First-principles data

fluorine incorporated in place of oxygen in an amorphous oxide of In, Ga and Zn in the atomic ratio 1:3:2, fourfold O site in the pristine host, with Ga at 1.89 Å and Zn at 1.99, 1.99 and 2.00 Å; DD-PBE0 (remark: a learned potential made the glass; not checked against measurements; one site in one model; the ion has left its site, so it's more like an interstitial near a neutral vacancy; includes a lasting rearrangement of the glass); Ec − ε(+/-): -0.19 eV
C substituting for Si at the (103)[010] symmetric tilt grain boundary in C11b WSi2, one solute atom per 1.00 nm²; r2SCAN (remark: not checked against measurements); Rice-Wang strengthening energy per solute atom (positive = strengthening, negative = embrittling), solute in its most stable site on either fracture surface: -1.10 eV; change in the Griffith work of interfacial separation due to the solute (most stable site on either fracture surface): -0.18 J/m²; surface segregation energy from a substitutional site in bulk WSi2, solute at its most stable site on either fracture surface (negative if bound): -2.44 eV
Cu6 supported on 4H-SiC(0001) with one H bonded to every surface Si atom, most stable cluster geometry obtained, surface reaction not included; rev-vdW-DF2 (remark: the same calculation in r2SCAN+rVV10 missed its lab check; rests on an intact structure that is metastable against reacting with the surface; the program warned about an electronic state); E_(N−1) + E1 − EN (adsorbed clusters and isolated adatom): 2.36 eV
(0001) face of beta-Si3N4 bearing 6.0 NH2 and 6.0 NH species per square nanometre, B atom (bonded to 3 F, and to N of the surface) of intact adsorbed BF3, coverage 0.67 × 10¹⁴ cm⁻²; PBEsol ΔSCF on r2SCAN+rVV10 geometries (remark: not checked against measurements); ΔEB(B 1s) relative to B bound to 3 F in BF3(g): -5.19 eV
bare, unpassivated amorphous InGaZnO4, Pt atom (bonded to 8 C) of intact adsorbed Pt(MeCp)Me3, coverage 0.86 × 10¹⁴ cm⁻²; r2SCAN+rVV10 (remark: one small patch, and a learned potential made the glass); shortest Pt–C bond length: 2.04 Å; largest bonded Pt–C distance: 2.38 Å; height along the surface normal, measured from the adsorbate-free slab's topmost heavy atom: 2.8 Å
gas-phase dissociative electron attachment e⁻ + AlMe3(OMe2) → AlMe2(OMe2) + CH3⁻; ωB97M-V//ωB97X-D3(BJ) (remark: not checked against measurements); thermochemical threshold at 0 K: 3.77 eV
indium gallium oxide (amorphous, 3 In per 1 Ga), O atom (bonded to 2 In and 1 Ga; 2.27 Å from the defect) at an O vacancy (charge 0; the missing O was bonded to 3 In and 1 Ga; nearest metals Ga at 1.5 Å, In at 1.8 Å, In at 2.4 Å, In at 3.3 Å and Ga at 3.3 Å); LAK on r2SCAN geometries (remark: such values missed their lab check; a learned potential made the glass); ¹⁷O QCC (C_Q): 5.43 MHz
bare TiN(100), Mo(C6H6)2 adsorbed on a full inhibitor layer of butanethiol (bound by BuSH → C4H9S* + ½ H2; 5.6 per nm²), less one molecule per cell,, 1.78 nm² cell, gas at 10 Pa; transition-state theory on optB88-vdW//r2SCAN+rVV10 (remark: not checked against measurements; a structure isn't fully relaxed; the reference layer relaxed to a lower form; with estimated vibrations); base-10 logarithm of the equilibrium fractional coverage of the intact adsorbate at 250 °C, without reactions: -5.8